{"formula": "melt-quenched amorphous (La₂O₃)₀.₃₄₂(ZrO₂)₀.₅₆₄(GeO₂)₀.₀₉₄", "xc": "r²SCAN+rVV10", "remark": "a learned potential made the glass; this method failed its lab check; its conductivities tend to be low", "vibrational thermal conductivity at 600 K in the Allen–Feldman model [W m⁻¹ K⁻¹]": 0.876}
{"formula": "melt-quenched amorphous Ge₁₉Te₄₇Se₃₄", "xc": "r²SCAN+rVV10", "remark": "a learned potential made the glass; this method failed its lab check; its conductivities tend to be low", "vibrational thermal conductivity at 600 K in the Allen–Feldman model [W m⁻¹ K⁻¹]": 0.131}
{"formula": "melt-quenched amorphous (Al₂O₃)₀.₆(HfO₂)₀.₄", "xc": "r²SCAN+rVV10", "remark": "a learned potential made the glass; this method failed its lab check; its conductivities tend to be low", "vibrational thermal conductivity at 100 K in the Allen–Feldman model [W m⁻¹ K⁻¹]": 0.409, "vibrational thermal conductivity at 150 K in the Allen–Feldman model [W m⁻¹ K⁻¹]": 0.645, "vibrational thermal conductivity at 200 K in the Allen–Feldman model [W m⁻¹ K⁻¹]": 0.833, "vibrational thermal conductivity at 250 K in the Allen–Feldman model [W m⁻¹ K⁻¹]": 0.976, "vibrational thermal conductivity at 400 K in the Allen–Feldman model [W m⁻¹ K⁻¹]": 1.22, "vibrational thermal conductivity at 500 K in the Allen–Feldman model [W m⁻¹ K⁻¹]": 1.30}
{"formula": "melt-quenched amorphous (In₂O₃)₀.₈₃₅(ZnO)₀.₁₆₅", "xc": "r2SCAN meta-GGA", "remark": "a learned potential made the glass", "ε(0)": 15.690}